[optB86b-vdW] monoclinic Ge10 Si1 Sn1 (Cm), neutral Ge-site vacancy (site 4 of 10), supercell of 36 atoms: calculated gap between filled and empty levels = 0.000 eV
[r²SCAN+SOC] Ta7Cu6 (R-3m), Hf substituting for Ta (12-fold site), 1 in 28 (remark: doubtful: it includes the strain energy of another functional's geometry): substitution energy = 0.06 eV
[DFT (r2SCAN)] La2Y3 (R-3m), (0001) surface, 14.5 Å film: calculated band gap = 0.00 eV
[PET-OMat-S (machine-learned potential)] rocksalt lead monoselenide, P replacing Pb, 1 of 16 replaced: substitution energy = 1.84 eV
[DFT-LDA] tetragonal In1 N1 Sc2 Y1 (P4/mmm), neutral H interstitial, supercell of 30 atoms: density of states within about 0.4 eV of the Fermi level = 0.465 states/eV per atom
[DFT-LDA] GeBi4Te7 (P-3m1), Sc substituting for Bi (site 2 of 2), 1 in 12 (remark: doubtful: it includes the strain energy of another functional's geometry): substitution energy = -2.20 eV
[DFT (r2SCAN)] rhombohedral Ba1 Pt3 (R-3m): density of states within about 0.4 eV of the Fermi level = 0.447 states/eV per atom
[DFT (PBEsol)] cubic Co4 Hf1 V1 (F-43m), neutral Hf-site vacancy, supercell of 24 atoms: density of states within about 0.4 eV of the Fermi level = 1.515 states/eV per atom, largest spin moment on one atom = 0.000 μB
[SCAN+rVV10] cubic ordered Hf0.5Ti0.5Zn (Fm-3m): density of states within about 0.4 eV of the Fermi level = 0.543 states/eV per atom
[HISS] orthorhombic Ir1 Mo1 Ru5 W1 (Amm2): density of states within about 0.4 eV of the Fermi level = 0.581 states/eV per atom
[DFT (r2SCAN)] haradaite (SrVSi2O7), S replacing O (site 4 of 4), 1 of 28 replaced: net spin moment of the cell = 4 μB, largest spin moment on one atom = 0.782 μB
[PBEsol+D3(BJ)] Cs4KCuBi2 (R-3m): volume = 39.9 Å³/atom